Calculated properties

polar orthorhombic hafnium oxide [Pca2_1], Ta-La pair (Ta_{Hf}–La_{Hf}), most stable geometry for each charge state
functional: DFT-r2SCAN
remark: the supercell may bias an open shell's anisotropy; not checked against measurements
lowest diagonal component of the elastic dipole tensor in its principal axes, for charge state -3 and a Fermi level at the valence band edge (positive if it swells the crystal): 16.0 eV
intermediate principal value of the elastic dipole tensor (positive = expansive) for charge state -3, Fermi level at the VBM: 21.0 eV
largest principal elastic dipole component, q = -3, Fermi level referenced to and set at the VBM (positive sign for lattice dilation): 39.9 eV

B1 magnesium oxide, S interstitial, minimum-energy geometry along the jump path
functional: DFT-HSE06
remark: a rival form or path lies close; not checked against measurements
lowest diagonal component of the elastic dipole tensor in its principal axes, for charge state +2 and a Fermi level at the valence band edge (positive if it swells the crystal): 19.4 eV
intermediate principal value of the elastic dipole tensor (positive = expansive) for charge state +2, Fermi level at the VBM: 34.9 eV
largest principal elastic dipole component, q = +2, Fermi level referenced to and set at the VBM (positive sign for lattice dilation): 39.6 eV

zinc-blende ZnS [F-43m], substitutional Ni on the Zn site, most stable geometry for each charge state
functional: DD-r2SCAN
remark: not checked against measurements
lowest diagonal component of the elastic dipole tensor in its principal axes, for charge state -1 and a Fermi level at the valence band edge (positive if it swells the crystal): -3.5 eV
intermediate principal value of the elastic dipole tensor (positive = expansive) for charge state -1, Fermi level at the VBM: -1.7 eV
largest principal elastic dipole component, q = -1, Fermi level referenced to and set at the VBM (positive sign for lattice dilation): -1.7 eV

wurtzite aluminum nitride [P6_3mc], Y-Li pair (Y_{Al}–Li_{Al}), most stable geometry for each charge state
functional: DD-r2SCAN
remark: not checked against measurements
lowest diagonal component of the elastic dipole tensor in its principal axes, for charge state -1 and a Fermi level at the valence band edge (positive if it swells the crystal): 3.5 eV
intermediate principal value of the elastic dipole tensor (positive = expansive) for charge state -1, Fermi level at the VBM: 29.0 eV
largest principal elastic dipole component, q = -1, Fermi level referenced to and set at the VBM (positive sign for lattice dilation): 30.4 eV

4H-silicon carbide, O-Mg pair (O_{C}–Mg_{Si}), most stable geometry for each charge state
functional: DFT-r2SCAN
remark: not checked against measurements
P_min (q = 0), lowest principal value of the elastic dipole tensor P_ij (P > 0 for expansion): 3.9 eV
intermediate eigenvalue of the elastic dipole tensor in charge state 0 (positive for lattice expansion): 6.6 eV
highest principal component of the elastic dipole tensor, P_max (charge state 0, positive for expansion of the host): 7.5 eV

rutile SnO2 [P42/mnm], Tc on Sn's site, in its lowest form at each charge
functional: DFT-r2SCAN
remark: the supercell may bias an open shell's anisotropy; not checked against measurements
lowest diagonal component of the elastic dipole tensor in its principal axes, for charge state +2 and a Fermi level at the valence band edge (positive if it swells the crystal): -10.3 eV
intermediate principal value of the elastic dipole tensor (positive = expansive) for charge state +2, Fermi level at the VBM: -5.0 eV
largest principal elastic dipole component, q = +2, Fermi level referenced to and set at the VBM (positive sign for lattice dilation): -3.7 eV

niobium (Nb) [Im-3m], Ti-vacancy complex (V_{Nb}–Ti_{Nb}), minimum-energy geometry along the jump path
functional: RPBE
remark: a rival form or path lies close; the same calculation in PBEsol missed its lab check
algebraically smallest eigenvalue of P_ij, the elastic dipole tensor (positive if the crystal expands): -10.3 eV
middle principal value of the elastic dipole tensor P_ij (positive = expands the crystal): -7.9 eV
highest principal component of the elastic dipole tensor, P_max (positive for expansion of the host): -7.9 eV

HfZrO4 [Pc], C on O's site next to C on O's site, an ordered alloy, in its lowest form at each charge
functional: DFT-HSE06
remark: not checked against measurements
lowest diagonal component of the elastic dipole tensor in its principal axes, for charge state +2 and a Fermi level at the valence band edge (positive if it swells the crystal): 4.0 eV
intermediate principal value of the elastic dipole tensor (positive = expansive) for charge state +2, Fermi level at the VBM: 6.5 eV
largest principal elastic dipole component, q = +2, Fermi level referenced to and set at the VBM (positive sign for lattice dilation): 20.4 eV